Calculated properties

1. a-InGaZnO4 surface at a coverage of 6.9 OH/nm², band of the W-F stretch of F bonded to W (mixed with the bend of OH bonded to Ga and W; the higher in wavenumber of 2 such; one mode per cell) at the reacting site after the step O-H* + WF6 → O-WF5* + HF, 1.2 nm² per periodic cell: rev-vdW-DF2 (remark: such values missed their lab check in r2SCAN+rVV10; one small patch, and a learned potential made the glass; the product may have lower forms) harmonic vibrational wavenumber ν̃ 649 1/cm
2. amorphous SiO2 with 4.1 OH per nm², band of the bend of OH bonded to Si (mixed with the motion of the slab's own bonds; the lower in wavenumber of 2 such; one mode per cell) at the reacting site before the step O-H* + Si2Cl6 → O-Si(SiCl3)Cl2* + HCl (SiCl3 = trichlorosilyl), 1.5 nm² cell: r²SCAN+rVV10 (remark: such values missed their lab check in r2SCAN+rVV10; one small patch, and a learned potential made the glass; less sure, as it couples to atoms that were held) harmonic vibrational wavenumber ν̃ 830 1/cm
3. hydroxylated m-HfO2(-111) (2.3 terminal OH and 2.3 μ-OH per nm²), gain peak (mostly the antisymmetric C-H stretch of CH3 bonded to In; the higher in wavenumber of 2 such) in the infrared difference spectrum (after less before, reacting groups only, field normal to the surface, 20 cm-1 line width) of the step O-H* + InMe3 → O-InMe2* + CH4, 1.3 nm² per periodic cell: r²SCAN+rVV10 (remark: such values missed their lab check in r2SCAN+rVV10; noisy force constants; the product may have lower forms) harmonic vibrational wavenumber ν̃ 3136 1/cm
4. bare Mo(110) surface, band of the rock of CH3 bonded to Pt (the higher in wavenumber of 2 such; one mode per cell) at the reacting site after the step Pt(MeCp)Me3 → Pt(MeCp)Me2* + Me*, 1.1 nm² per periodic cell: rev-vdW-DF2 (remark: such values missed their lab check in r2SCAN+rVV10; other bonds also changed, which the equation doesn't show; the product may have lower forms) harmonic vibrational wavenumber ν̃ 779 1/cm
5. α-Al2O3(0001) (hydroxylated, bridging OH: 15.3 nm⁻²), band of the rock of CH3 bonded to Si (the 3rd highest in wavenumber of 3 such; one mode per cell) at the reacting site after the step O-H* + O-SiMe2(NMe2)* → (O)2SiMe2* + HNMe2 (earlier: SiMe2(NMe2)2 binds at O-H and loses NMe2 as HNMe2), 1.4 nm² per periodic cell: rev-vdW-DF2 (remark: such values missed their lab check in r2SCAN+rVV10; the product may have lower forms) harmonic vibrational wavenumber ν̃ 684 1/cm
6. clean (100) face of silicon with p(2×2)-ordered buckled dimers, band of the rock of CH3 bonded to N (mixed with the antisymmetric N-C stretch of CH3 bonded to N; the 3rd highest in wavenumber of 3 such; 2 modes per cell) at the reacting site after the step HfCp(NMe2)3 → Hf(C5H5)(NMe2)2* + NMe2*, 1.2 nm² per periodic cell: DFT (PBEsol) (remark: the product may have lower forms) harmonic band position averaged over modes with intensities as weights 1027 1/cm
7. bixbyite In2O3, Si(In)-O(i), charge +2, C1 symmetry, local vibrational mode: the highest of 5, mainly a stretch of O-O: DFT (r2SCAN) (remark: its lab check passed, but had no case like this) ω_harm 984 1/cm, ¹⁸O-labelled mode wavenumber in the harmonic approximation (label replacing the ¹⁶O of the defect) 955 1/cm, localized-mode frequency in the harmonic approximation with an O at 1.37 Å from the defect's O labeled as ¹⁸O rather than ¹⁶O 959 1/cm
8. bare W(110), band of the bend of CH bonded to two C and W (the 6th highest in wavenumber of 7 such; one mode per cell) at the reacting site after the step aniline → NHPh* + H* (aniline dissociates at a bond to H), 1.1 nm² cell: r²SCAN+rVV10 (remark: such values missed their lab check in r2SCAN+rVV10; the product may have lower forms) harmonic vibrational wavenumber ν̃ 786 1/cm